According to r2SCAN+SOC, tetragonal strontium palladium zinc germanide (Sr2Pd3ZnGe4) (P-4m2) (uniaxial strain ε = -0.5% along [001]) has a density of states within about 0.2 eV of the Fermi energy of 0.416 states/eV per atom, a strain energy Es of 0.041 meV atom⁻¹ and a uniaxial tensile stress (negative in compression) of -0.362 GPa.
According to MACE-MPA-0 (machine-learned potential), trigonal intermetallic CoAu5Al2Bi2 (P3m1) has a volume per atom of 21.7 A^3/atom.
At the HSE06+D3(BJ) level, hexagonal cadmium selenide (CdSe) (P63/mmc) (initial space group C2/m) shows a calculated min. direct gap of 1.475 eV and a relative energy E_rel vs. the NiAs-type polymorph of 10.51 meV atom⁻¹. In the lab, CdSe (P63mc) shows a band gap of 1.74 eV (300 K).
According to r2SCAN meta-GGA, CaPd4O8 (R-3m) (-3% biaxial strain in the (0001) plane) has a half-trace of the in-plane stress tensor (compression negative) of -7.292 GPa.
At the HSE06+D3 level, SiGeSb2Se6 (R3) shows a calculated VBM–CBM gap of 0.99 eV.
At the HSE03 level, CaPdAuGa2 (I-4m2) (at 2.5 GPa) shows a calculated VBM–CBM gap of 0.00 eV.
According to SevenNet-l3i5 (machine-learned potential), cubic intermetallic WAu (Pm-3m) has a volume per atom of 17.0 A^3/atom.
According to DFT-LDA, cubic intermetallic Nb6NiAg (Pm-3) has a density of states within about 0.2 eV of the Fermi energy of 1.286 states/eV per atom.
At the DFT (PBEsol) level, monoclinic lithium yttrium scandium selenide (Li2YScSe4) (P2/m) shows a bulk modulus B0 of 49 GPa.
At the PET-OMat-S (machine-learned potential) level, YCoIn5 (P4/mmm) shows a volume per atom of 22.6 A^3/atom.
According to DFT (PBEsol), monoclinic Na2HgSiSSe3 (Cm) has a me* of 0.17 m0.
At the optB88-vdW level, Ba2Ir3O8 (C2/m) (remark: doubtful: the average over energy may be far from the value at the Fermi level itself, and can even change the other way) shows a density of states within about 0.4 eV of the Fermi energy of 0.480 states/eV per atom.